Relaxed structures from a DFT study of W substituting for Sc at the Σ3 (112)[1-10] symmetric tilt grain boundary in L12 Al3Sc

They can include metastable forms and reference structures, such as a clean host or a free molecule. Learned potentials proposed many of the starting structures, and made any amorphous part.

A periodic cell (Al180Sc59W), relaxed in r2SCAN with the first 40 atoms held:
240
Lattice="11.5587 7.0782 0 -11.5587 7.0782 0 0 0 25.6101" pbc="T T T"
Sc 0 2.244 0.125
Sc 0 9.322 0.125
Al -7.167 4.613 0.354
Al -4.392 4.613 0.354
Al 4.392 4.613 0.354
Al 7.167 4.613 0.354
Al -1.486 4.699 0.416
Al 1.485 4.699 0.416
Al -1.486 11.777 0.416
Al 1.485 11.777 0.416
Sc -2.957 2.21 0.86
Sc 2.957 2.21 0.86
Al -5.78 9.195 0.866
Al 5.779 9.195 0.866
Sc -2.957 9.288 0.86
Sc 2.957 9.288 0.86
Al -10.169 7.025 1.826
Al -1.39 7.025 1.826
Al 1.39 7.025 1.826
Al 10.169 7.025 1.826
Al -7.186 6.944 1.862
Al -4.374 6.944 1.862
Al 4.373 6.943 1.862
Al 7.185 6.943 1.862
Al -5.78 4.835 23.697
Sc -2.883 4.805 23.654
Sc 2.883 4.805 23.654
Al 5.779 4.835 23.697
Sc -2.883 11.883 23.654
Sc 2.883 11.883 23.654
Al 0 4.733 23.753
Al 0 11.811 23.753
Al -9.997 7.127 24.718
Al -1.562 7.127 24.718
Al 1.562 7.127 24.718
Al 9.997 7.127 24.718
Al -7.208 7.172 24.718
Al -4.351 7.172 24.718
Al 4.351 7.172 24.718
Al 7.208 7.172 24.718
Al -2.899 4.577 2.748
Al 2.902 4.575 2.745
Al -2.9 11.654 2.746
Al 2.902 11.655 2.748
Sc -5.778 4.567 2.781
Sc 0.002 4.621 2.782
Sc 5.78 4.567 2.782
Sc 0.001 11.699 2.783
Al -1.422 2.225 3.411
Al 1.424 2.226 3.413
Al -1.423 9.302 3.412
Al 1.423 9.305 3.412
Al -7.22 9.284 3.476
Al -4.337 9.285 3.477
Al 4.336 9.284 3.471
Al 7.225 9.285 3.472
Sc -8.673 6.974 4.363
Al -5.778 6.97 4.362
Sc -2.884 6.975 4.365
Al -0.001 6.991 4.354
Sc 2.884 6.972 4.359
Al 5.78 6.97 4.357
Sc 8.678 6.974 4.36
Al 0.004 14.069 4.354
Al -7.223 4.623 5.235
Al -4.331 4.623 5.234
Al -1.442 4.632 5.229
Al 1.448 4.628 5.225
Al 4.337 4.62 5.232
Al 7.226 4.62 5.231
Al -1.443 11.709 5.226
Al 1.447 11.709 5.228
Al -2.878 2.265 5.99
Sc 0.004 2.268 5.984
Al 2.887 2.263 5.999
Sc -5.777 9.326 6.014
Al -2.883 9.34 5.999
Sc -0.001 9.346 5.984
Al 2.883 9.345 5.992
Sc 5.781 9.329 6
Al -10.112 6.981 6.878
Al -7.227 6.968 6.873
Al -4.328 6.969 6.873
Al -1.442 6.983 6.879
Al 1.438 6.98 6.872
Al 4.329 6.97 6.86
Al 7.234 6.97 6.86
Al 10.124 6.981 6.872
Al -5.777 4.608 7.762
Sc -2.891 4.628 7.774
Al 0.003 4.631 7.755
Sc 2.895 4.626 7.757
Al 5.782 4.611 7.754
Sc -2.89 11.703 7.757
Al 0.002 11.71 7.754
Sc 2.897 11.706 7.775
Al -1.426 2.26 8.486
Al 1.444 2.264 8.502
Al -7.229 9.321 8.498
Al -4.327 9.32 8.5
Al -1.439 9.342 8.502
Al 1.431 9.34 8.487
Al 4.328 9.314 8.472
Al 7.234 9.315 8.474
Sc 5.781 6.971 9.336
Al -8.651 6.98 9.402
Sc -5.778 6.968 9.352
Al -2.903 6.98 9.402
Sc -0.001 6.996 9.409
Al 2.902 6.973 9.383
Al 8.661 6.972 9.383
Sc 0.006 14.074 9.409
Al -1.485 4.71 10.373
Al 1.508 4.71 10.379
Al 4.366 4.683 10.447
Al 7.199 4.684 10.446
Al -1.501 11.788 10.378
Al 1.492 11.789 10.373
Al -7.2 4.684 10.502
Al -4.352 4.684 10.501
Sc -2.875 2.295 10.854
Sc 2.907 2.3 10.901
Al -5.777 9.343 10.947
Al 5.782 9.344 10.893
Sc -2.901 9.379 10.901
Sc 2.88 9.373 10.855
Al 0.013 2.358 10.96
Al -0.009 9.437 10.959
Al -9.998 7.043 11.918
Al -7.198 7.009 11.94
Al -4.356 7.007 11.938
Al -1.557 7.042 11.918
Al 1.548 7.049 11.912
Al 4.343 7.016 11.901
Al 7.22 7.015 11.899
Al 10.016 7.047 11.912
Sc 0.002 4.833 12.926
Sc 0.006 11.91 12.926
Al -1.484 2.385 13.232
Al 1.491 9.463 13.235
Al 4.391 9.549 13.168
Al 7.173 9.548 13.167
Al 1.497 2.374 13.253
Al -1.489 9.45 13.252
Al -7.107 9.575 13.259
Al -4.448 9.572 13.26
Sc 2.947 4.879 13.619
Al 5.781 4.961 13.618
Sc -2.942 11.956 13.616
Sc -2.96 4.879 13.673
Al -5.778 4.956 13.694
Sc 2.964 11.957 13.674
Al -10.16 7.128 14.635
Al -1.392 7.128 14.636
Al 1.396 7.123 14.629
Al 10.168 7.124 14.629
Al 4.382 7.181 14.649
Al 7.18 7.179 14.647
Al -7.166 7.214 14.685
Al -4.389 7.213 14.685
Sc 0.013 2.443 15.594
Al -2.899 2.494 15.556
Al 2.957 2.483 15.563
Sc -0.01 9.522 15.595
Al -2.954 9.561 15.56
Al 2.902 9.571 15.558
Sc 5.782 9.559 15.589
W -5.778 9.434 15.685
Al -1.42 4.838 16.218
Al 1.449 4.83 16.203
Al 4.393 4.782 16.206
Al 7.169 4.783 16.202
Al -1.446 11.907 16.203
Al 1.423 11.917 16.216
Al -7.214 4.86 16.274
Al -4.342 4.861 16.273
Al 5.781 7.148 17.136
Sc 2.9 7.152 17.146
Sc 8.661 7.154 17.146
Al -0.004 0.08 17.159
Sc -8.672 7.167 17.168
Al -5.778 7.189 17.166
Sc -2.886 7.168 17.167
Al 0.004 7.158 17.16
Al -1.445 2.438 18.025
Al 1.461 2.442 18.026
Al -7.209 9.524 18.018
Al -4.351 9.525 18.018
Al -1.459 9.521 18.026
Al 1.446 9.514 18.026
Al 4.332 9.524 18.033
Al 7.227 9.524 18.034
Sc -5.779 4.837 18.797
Al -2.878 4.805 18.791
Sc 0.012 4.802 18.773
Al 2.891 4.795 18.77
Sc 5.78 4.819 18.791
Al -2.89 11.872 18.77
Sc -0.01 11.881 18.771
Al 2.879 11.884 18.788
Al -10.122 7.177 19.671
Al -7.227 7.195 19.665
Al -4.33 7.195 19.665
Al -1.437 7.177 19.672
Al 1.444 7.174 19.664
Al 4.332 7.182 19.654
Al 7.226 7.183 19.653
Al 10.115 7.176 19.664
Al 0.003 2.449 20.549
Al -5.78 9.548 20.54
Al -0.003 9.527 20.549
Sc -2.894 2.456 20.563
Sc 2.899 2.459 20.559
Sc -2.9 9.538 20.558
Sc 2.893 9.535 20.564
Al 5.779 9.554 20.553
Al -7.228 4.849 21.276
Al -4.33 4.849 21.274
Al -1.429 4.823 21.282
Al 1.436 4.822 21.279
Al 4.334 4.846 21.275
Al 7.225 4.846 21.273
Al -1.437 11.901 21.279
Al 1.429 11.902 21.281
Sc -5.778 7.203 22.139
Sc 5.78 7.2 22.136
Sc -0.003 0.09 22.207
Al -8.656 7.199 22.189
Al -2.902 7.198 22.186
Sc 0.002 7.168 22.208
Al 2.905 7.195 22.184
Al 8.654 7.195 22.183
Al -1.493 2.381 23.173
Al 1.493 2.381 23.175
Al -1.495 9.459 23.176
Al 1.492 9.459 23.173
Al -7.2 9.494 23.285
Al -4.36 9.495 23.284
Al 4.359 9.491 23.277
Al 7.198 9.492 23.28

A periodic cell (Al180Sc59W), relaxed in r2SCAN with the first 40 atoms held:
240
Lattice="11.5587 7.0782 0 -11.5587 7.0782 0 0 0 25.6101" pbc="T T T"
Sc 0 2.244 0.125
Sc 0 9.322 0.125
Al -7.167 4.613 0.354
Al -4.392 4.613 0.354
Al 4.392 4.613 0.354
Al 7.167 4.613 0.354
Al -1.486 4.699 0.416
Al 1.485 4.699 0.416
Al -1.486 11.777 0.416
Al 1.485 11.777 0.416
Sc -2.957 2.21 0.86
Sc 2.957 2.21 0.86
Al -5.78 9.195 0.866
Al 5.779 9.195 0.866
Sc -2.957 9.288 0.86
Sc 2.957 9.288 0.86
Al -10.169 7.025 1.826
Al -1.39 7.025 1.826
Al 1.39 7.025 1.826
Al 10.169 7.025 1.826
Al -7.186 6.944 1.862
Al -4.374 6.944 1.862
Al 4.373 6.943 1.862
Al 7.185 6.943 1.862
Al -5.78 4.835 23.697
Sc -2.883 4.805 23.654
Sc 2.883 4.805 23.654
Al 5.779 4.835 23.697
Sc -2.883 11.883 23.654
Sc 2.883 11.883 23.654
Al 0 4.733 23.753
Al 0 11.811 23.753
Al -9.997 7.127 24.718
Al -1.562 7.127 24.718
Al 1.562 7.127 24.718
Al 9.997 7.127 24.718
Al -7.208 7.172 24.718
Al -4.351 7.172 24.718
Al 4.351 7.172 24.718
Al 7.208 7.172 24.718
Al -2.9 4.57 2.743
Al 2.903 4.57 2.742
Al -2.899 11.647 2.745
Al 2.901 11.648 2.745
Sc -5.78 4.561 2.777
Sc 0.001 4.614 2.778
Sc 5.782 4.56 2.777
Sc 0.001 11.692 2.779
Al -1.424 2.217 3.405
Al 1.424 2.218 3.407
Al -1.422 9.296 3.409
Al 1.424 9.298 3.41
Al -7.22 9.276 3.47
Al -4.334 9.278 3.473
Al 4.337 9.276 3.471
Al 7.222 9.277 3.471
Al 0.001 6.981 4.348
Sc -8.674 6.963 4.359
Al -5.778 6.957 4.356
Sc -2.884 6.963 4.356
Sc 2.887 6.962 4.355
Al 5.78 6.957 4.356
Sc 8.677 6.963 4.359
Al 0.002 14.054 4.351
Al -7.225 4.606 5.231
Al -4.333 4.606 5.224
Al -1.444 4.617 5.217
Al 1.448 4.616 5.216
Al 4.338 4.605 5.226
Al 7.229 4.606 5.228
Al -1.441 11.697 5.225
Al 1.445 11.696 5.225
Al -2.881 2.248 5.984
Sc 0.001 2.248 5.965
Al 2.886 2.249 5.986
Sc -5.774 9.307 6
Al -2.878 9.328 5.988
Sc 0.002 9.333 5.975
Al 2.882 9.328 5.989
Sc 5.778 9.307 6.001
Al -7.229 6.944 6.864
Al -4.327 6.946 6.86
Al 4.33 6.946 6.859
Al 7.234 6.944 6.864
Al -10.117 6.958 6.874
Al -1.437 6.964 6.857
Al 1.442 6.963 6.857
Al 10.122 6.959 6.874
Al 0.002 4.609 7.721
Al -5.778 4.581 7.752
Sc -2.892 4.602 7.755
Sc 2.897 4.602 7.753
Al 5.783 4.582 7.752
Sc -2.89 11.68 7.771
Al 0.003 11.693 7.757
Sc 2.896 11.679 7.772
Al -1.432 2.242 8.463
Al 1.438 2.242 8.464
Al -7.223 9.288 8.47
Al -4.324 9.288 8.482
Al -1.429 9.314 8.477
Al 1.434 9.314 8.478
Al 4.328 9.287 8.481
Al 7.227 9.288 8.471
Sc -5.777 6.938 9.341
Sc 5.781 6.938 9.341
Al -8.654 6.948 9.389
Al -2.903 6.938 9.381
Al 2.907 6.936 9.379
Al 8.66 6.948 9.389
Sc 0.003 6.972 9.385
Sc 0.002 14.07 9.419
Al -1.501 4.684 10.298
Al 1.508 4.685 10.297
Al -1.493 11.771 10.391
Al 1.499 11.77 10.391
Al -7.206 4.648 10.51
Al -4.363 4.646 10.463
Al 4.372 4.643 10.453
Al 7.212 4.647 10.505
Sc -2.878 2.273 10.843
Sc 2.883 2.273 10.845
Al 0.003 2.38 10.921
Al -5.776 9.308 10.894
Sc -2.866 9.314 10.859
Sc 2.87 9.312 10.862
Al 5.781 9.307 10.894
Al 0.001 9.413 10.944
Al -1.5 6.945 11.927
Al 1.504 6.945 11.926
Al -7.206 6.991 11.916
Al -4.334 6.953 11.918
Al 4.338 6.95 11.92
Al 7.211 6.99 11.914
Al -10.016 7.063 11.925
Al 10.022 7.063 11.925
W 0.005 4.707 12.451
Sc 0.003 11.914 12.936
Al -1.43 2.488 13.211
Al 1.435 2.484 13.212
Al -1.463 9.428 13.225
Al 1.467 9.427 13.227
Al -4.398 9.543 13.153
Al 4.403 9.541 13.153
Al -7.183 9.577 13.155
Al 7.188 9.579 13.154
Sc -2.954 11.957 13.65
Sc 2.957 11.954 13.65
Sc -2.858 4.873 13.664
Sc 2.857 4.87 13.665
Al -5.752 4.973 13.664
Al 5.756 4.973 13.666
Al -1.367 7.124 14.647
Al 1.365 7.119 14.647
Al -10.172 7.169 14.625
Al 10.175 7.172 14.624
Al -7.177 7.227 14.656
Al -4.354 7.216 14.659
Al 4.356 7.216 14.658
Al 7.18 7.228 14.654
Al -2.886 2.521 15.536
Al 2.888 2.519 15.539
Al -2.899 9.602 15.548
Al 2.901 9.6 15.548
Sc 0.001 2.503 15.601
Sc 0.001 9.531 15.59
Sc -5.778 9.601 15.578
Sc 5.78 9.601 15.576
Al -1.419 11.948 16.201
Al 1.421 11.95 16.2
Al -1.449 4.842 16.314
Al 1.451 4.842 16.313
Al -7.222 4.887 16.268
Al -4.341 4.884 16.273
Al 4.342 4.883 16.273
Al 7.224 4.889 16.267
Al 0.001 0.108 17.149
Sc -8.675 7.2 17.154
Al -5.778 7.201 17.155
Sc -2.88 7.195 17.156
Al 0 7.177 17.18
Sc 2.88 7.193 17.155
Al 5.778 7.201 17.154
Sc 8.677 7.202 17.153
Al -1.446 2.461 18.045
Al 1.446 2.46 18.046
Al -1.445 9.543 18.027
Al 1.445 9.542 18.028
Al -7.229 9.557 18.029
Al -4.333 9.552 18.032
Al 4.331 9.551 18.029
Al 7.228 9.558 18.029
Sc -5.787 4.847 18.805
Al -2.886 4.829 18.801
Sc 0.001 4.827 18.815
Al 2.887 4.829 18.8
Sc 5.786 4.847 18.805
Al -2.88 11.913 18.788
Sc 0.001 11.91 18.775
Al 2.88 11.913 18.788
Al -10.118 7.195 19.674
Al -7.232 7.209 19.663
Al -4.327 7.208 19.664
Al -1.443 7.2 19.683
Al 1.442 7.199 19.683
Al 4.328 7.207 19.662
Al 7.233 7.209 19.662
Al 10.118 7.197 19.674
Sc -2.897 2.473 20.576
Al 0 2.462 20.561
Sc 2.897 2.473 20.577
Al -0.001 9.546 20.554
Al -5.778 9.571 20.556
Sc -2.894 9.553 20.569
Sc 2.893 9.553 20.568
Al 5.776 9.57 20.556
Al -1.435 4.839 21.29
Al 1.434 4.839 21.291
Al -7.232 4.864 21.276
Al -4.333 4.862 21.28
Al 4.334 4.861 21.281
Al 7.233 4.865 21.274
Al -1.431 11.917 21.282
Al 1.431 11.918 21.281
Sc -5.779 7.211 22.141
Sc 5.78 7.211 22.14
Sc 0 0.1 22.212
Al -8.655 7.204 22.191
Al -2.904 7.207 22.192
Sc 0 7.18 22.214
Al 2.903 7.207 22.192
Al 8.655 7.204 22.189
Al -1.496 2.383 23.184
Al 1.494 2.384 23.184
Al -1.495 9.464 23.181
Al 1.495 9.463 23.182
Al -7.199 9.495 23.29
Al -4.359 9.496 23.286
Al 4.357 9.495 23.287
Al 7.196 9.497 23.289

A periodic cell (Al180Sc59W), relaxed in r2SCAN with the first 40 atoms held:
240
Lattice="11.5587 7.0782 0 -11.5587 7.0782 0 0 0 25.6101" pbc="T T T"
Sc 0 2.244 0.125
Sc 0 9.322 0.125
Al -7.167 4.613 0.354
Al -4.392 4.613 0.354
Al 4.392 4.613 0.354
Al 7.167 4.613 0.354
Al -1.486 4.699 0.416
Al 1.485 4.699 0.416
Al -1.486 11.777 0.416
Al 1.485 11.777 0.416
Sc -2.957 2.21 0.86
Sc 2.957 2.21 0.86
Al -5.78 9.195 0.866
Al 5.779 9.195 0.866
Sc -2.957 9.288 0.86
Sc 2.957 9.288 0.86
Al -10.169 7.025 1.826
Al -1.39 7.025 1.826
Al 1.39 7.025 1.826
Al 10.169 7.025 1.826
Al -7.186 6.944 1.862
Al -4.374 6.944 1.862
Al 4.373 6.943 1.862
Al 7.185 6.943 1.862
Al -5.78 4.835 23.697
Sc -2.883 4.805 23.654
Sc 2.883 4.805 23.654
Al 5.779 4.835 23.697
Sc -2.883 11.883 23.654
Sc 2.883 11.883 23.654
Al 0 4.733 23.753
Al 0 11.811 23.753
Al -9.997 7.127 24.718
Al -1.562 7.127 24.718
Al 1.562 7.127 24.718
Al 9.997 7.127 24.718
Al -7.208 7.172 24.718
Al -4.351 7.172 24.718
Al 4.351 7.172 24.718
Al 7.208 7.172 24.718
Al -2.899 4.567 2.747
Al 2.9 4.569 2.746
Al -2.899 11.649 2.74
Al 2.904 11.647 2.746
Sc -5.777 4.559 2.779
Sc 0 4.613 2.78
Sc 5.778 4.56 2.777
Sc 0.004 11.691 2.778
Al -1.422 2.216 3.413
Al 1.423 2.218 3.415
Al -1.419 9.293 3.407
Al 1.428 9.295 3.411
Al -7.224 9.274 3.469
Al -4.335 9.275 3.469
Al 4.339 9.274 3.474
Al 7.224 9.276 3.475
Sc -8.673 6.961 4.361
Al -5.779 6.955 4.356
Sc -2.882 6.961 4.358
Al 0.003 6.976 4.353
Sc 2.886 6.961 4.362
Al 5.78 6.958 4.355
Sc 8.677 6.961 4.36
Al 0.003 14.057 4.353
Al -7.219 4.606 5.233
Al -4.33 4.604 5.233
Al -1.444 4.615 5.229
Al 1.441 4.617 5.227
Al 4.329 4.603 5.225
Al 7.225 4.604 5.218
Al -1.436 11.692 5.215
Al 1.456 11.69 5.22
Al -2.88 2.246 5.994
Sc 0 2.25 5.985
Al 2.882 2.248 5.993
Sc -5.78 9.306 5.995
Al -2.876 9.32 5.98
Sc 0.009 9.327 5.974
Al 2.888 9.326 5.995
Sc 5.783 9.308 6.006
Al -7.228 6.946 6.866
Al -4.326 6.944 6.863
Al 4.333 6.942 6.867
Al 7.23 6.947 6.856
Al -10.116 6.955 6.878
Al -1.435 6.957 6.874
Al 1.443 6.959 6.878
Al 10.129 6.962 6.866
Al 5.781 4.585 7.734
Sc -2.885 11.676 7.715
Al 0.014 11.687 7.74
Al -5.777 4.584 7.763
Sc -2.894 4.598 7.778
Al -0.001 4.611 7.761
Sc 2.889 4.599 7.768
Sc 2.905 11.679 7.771
Al -1.432 2.23 8.49
Al 1.433 2.233 8.487
Al -7.222 9.297 8.479
Al -4.325 9.291 8.459
Al -1.421 9.314 8.466
Al 1.436 9.32 8.49
Al 4.333 9.284 8.479
Al 7.229 9.279 8.483
Sc -5.772 6.949 9.345
Al -8.651 6.944 9.396
Al 2.909 6.941 9.392
Sc 5.79 6.929 9.359
Al 8.661 6.924 9.374
Al -2.899 6.95 9.393
Sc 0.001 6.978 9.42
Sc 0.002 14.045 9.427
Al -1.432 11.727 10.243
Al 7.182 4.609 10.278
Al -1.505 4.69 10.402
Al 1.483 4.681 10.382
Al 1.517 11.764 10.411
Al 4.348 4.648 10.5
Al -7.188 4.653 10.497
Al -4.351 4.658 10.516
Sc -2.878 9.372 10.835
Sc -2.892 2.228 10.856
Sc 2.883 2.263 10.857
Al -5.76 9.333 10.896
Sc 2.895 9.332 10.859
Al 5.784 9.322 10.901
Al -0.005 2.348 10.954
Al -0.011 9.422 10.965
Al -10.011 7.024 11.934
Al -7.205 6.989 11.925
Al -4.341 7.009 11.914
Al -1.56 7.049 11.915
Al 1.571 7.024 11.929
Al 4.39 6.967 11.945
Al 9.952 6.981 11.925
Al 7.248 6.854 11.954
Sc -0.004 4.837 12.95
Sc -0.103 11.918 12.946
Al -1.495 2.345 13.218
Al 1.489 2.383 13.229
Al 1.469 9.471 13.225
Al 7.177 9.486 13.162
Al -7.134 9.553 13.156
Al -1.554 9.557 13.236
Al 4.399 9.552 13.168
Al -4.346 9.695 13.161
Sc -2.972 4.871 13.646
Sc 2.995 4.868 13.669
Al -5.786 4.963 13.657
Al 5.865 4.964 13.719
Sc 2.94 11.946 13.658
W -2.981 11.937 14.001
Al -10.195 7.119 14.63
Al 1.39 7.136 14.632
Al 10.128 7.083 14.621
Al -1.403 7.167 14.613
Al -4.363 7.26 14.63
Al -7.189 7.218 14.664
Al 4.406 7.212 14.673
Al 7.24 7.188 14.68
Al -2.899 2.508 15.547
Al 2.905 9.589 15.547
Sc -0.01 2.45 15.582
Al 2.903 2.516 15.552
Sc -5.782 9.604 15.593
Al -2.91 9.626 15.56
Sc 0.001 9.55 15.587
Sc 5.796 9.585 15.584
Al -1.421 4.869 16.197
Al 1.421 4.862 16.205
Al -1.431 11.942 16.233
Al 1.428 11.94 16.222
Al -7.222 4.881 16.267
Al -4.338 4.892 16.261
Al 4.341 4.886 16.291
Al 7.225 4.884 16.319
Sc -2.889 7.211 17.142
Al -0.002 7.18 17.149
Al -0.004 0.091 17.151
Sc -8.681 7.197 17.157
Al -5.782 7.202 17.151
Sc 2.888 7.195 17.158
Al 5.785 7.197 17.166
Sc 8.678 7.199 17.187
Al -1.447 2.464 18.029
Al 1.442 2.462 18.024
Al -7.231 9.549 18.036
Al -1.447 9.542 18.032
Al 1.446 9.537 18.027
Al -4.335 9.553 18.045
Al 4.334 9.551 18.028
Al 7.229 9.553 18.039
Sc -5.779 4.848 18.798
Al -2.882 4.834 18.785
Sc -0.001 4.827 18.776
Al 2.88 4.831 18.793
Sc 5.782 4.848 18.807
Al -2.881 11.904 18.806
Sc -0.004 11.904 18.774
Al 2.88 11.91 18.79
Al -10.12 7.193 19.674
Al -7.233 7.207 19.662
Al -4.327 7.206 19.659
Al -1.441 7.194 19.668
Al 1.438 7.193 19.671
Al 4.325 7.207 19.667
Al 7.233 7.211 19.675
Al 10.12 7.196 19.682
Sc -2.893 2.476 20.573
Al -0.001 2.466 20.554
Sc 2.891 2.473 20.569
Sc -2.894 9.549 20.572
Al 0 9.543 20.553
Al -5.782 9.572 20.561
Sc 2.893 9.551 20.567
Al 5.779 9.573 20.558
Al -1.433 4.84 21.282
Al 1.431 4.84 21.282
Al -7.23 4.862 21.276
Al -4.328 4.865 21.274
Al 4.328 4.862 21.279
Al 7.228 4.862 21.28
Al -1.43 11.915 21.285
Al 1.431 11.916 21.283
Sc -5.78 7.21 22.14
Sc 5.779 7.211 22.142
Sc 0 0.101 22.212
Al -8.657 7.204 22.188
Al -2.903 7.203 22.187
Sc -0.001 7.18 22.209
Al 2.902 7.205 22.189
Al 8.655 7.207 22.193
Al -1.494 2.385 23.181
Al 1.494 2.384 23.18
Al -1.494 9.463 23.18
Al 1.493 9.463 23.18
Al -7.2 9.495 23.289
Al -4.362 9.497 23.287
Al 4.357 9.496 23.29
Al 7.197 9.496 23.289
